Calculated properties

## CaZn2N2 in P-3m1, #164
r2SCAN results
electron effective mass: 0.15 m_e